A (11-20) film of CoCu2Al (about 8 Å thick, with Sn for the outermost Al) was studied in hybrid DFT (HSE06) (remark: doubtful), where its work function equals 4.27 eV. barium strontium gallium fluoride (BaSrGa2F10) (C2) was studied in hybrid DFT (HSE06), where its energy of mixing from SrGaF5 and BaGaF5 in the C2/c structure equals 2.699 meV/atom. Lu substituting for W in hexagonal WC (P-6m2) (1 in 18) was studied in r2SCAN+rVV10 (remark: doubtful: it includes the strain energy of another functional's geometry), where its substitution energy equals 2.95 eV. A (10-10)-oriented surface of Co-Ni-Zn compound CoNi2Zn (R-3m) (4.3 Å thin film) was studied in DFT-PBEsol, where its work function equals 4.71 eV. C substituting for N (next to 6 Hf) in Hf2ZrTiN4 (P3m1) (1 in 16) was studied in TM, where its density of states within about 0.4 eV of the Fermi level equals 0.282 states/eV per atom. Pd substituting for Cu in delafossite CuAlO2 (R-3m) (1 in 16) was studied in hybrid DFT (HSE06), where its substitution energy equals 0.69 eV. Zr substituting for Ti in TiAl3 (C2/m) (1 in 9) was studied in MS-B86bl (remark: doubtful: it includes the strain energy of another functional's geometry), where its substitution energy equals 0.18 eV. A (100)-oriented film of barium rhodium palladium antimonide (BaRhPdSb2) (~9 Å thick, indexed on the ordered crystal's axes, outermost Rh replaced by Co) was studied in mBEEF (remark: doubtful), where its work function equals 3.89 eV. Ir12Cu12Al23Ga (Cmm2) was studied in DFT (r2SCAN), where its density of states within about 0.4 eV of the Fermi level equals 0.088 states/eV per atom. Within DFT-PBEsol, scandium aluminum nitride (Sc5Al3N8) (P4mm) is found to have a shear modulus (Hill average) of 168.5 GPa, a Young's modulus (Hill average) of 402.6 GPa, an elastic constant C11 of 403.8 GPa, an elastic constant C12 of 110.9 GPa and an elastic constant C13 of 130.6 GPa. A (110)-oriented surface of Ta-Mo-Co compound Ta5Mo4Co (P4/mmm) (9.0 Å thin film) was studied in vdW-DF3-opt1, where its work function equals 4.82 eV. Within AM05, a Cu-on-Ti substitution in L21 AlCo2Ti (dopant: Cu, 25%) is found to have a density of states within about 0.4 eV of the Fermi level of 0.666 states/eV per atom, a net spin moment of the cell of 0.000 μB and a largest spin moment on one atom of 0.000 μB. A (100)-oriented surface of sodium chromate(VI) (I-42m) (11.0 Å thin film) was studied in WC, where its computed band gap equals 2.85 eV. the Ir-Co-Al compound IrCoAl2 (P4/mmm) was studied in BEEF-vdW, where its formation energy equals -0.78 eV/atom. A (11-20)-oriented surface of cobalt nickel indium antimonide (CoNi2InSb) (P-6m2) (8.2 Å thin film) was studied in DFT (r2SCAN), where its surface energy equals 1.08 J/m2. Within DFT-PBEsol, the Mg-Rh-Ag compound Mg6RhAg2 (P-3m1) is found to have an elastic constant C33 of 120.7 GPa, an elastic constant C44 of 18.07 GPa, a Poisson's ratio (Hill average) of 0.342, a longitudinal speed of sound in a polycrystal of 4.379 km/s, a transverse speed of sound in a polycrystal of 2.148 km/s and an elastic Debye temperature of 273.4 K.